Calculated properties

- AuCuGa2Te2Se2 (C2): r²SCAN+SOC mixing enthalpy with respect to I-42m AuCuGa2Te4 and I-42m AuCuGa2Se4 11.16 meV per atom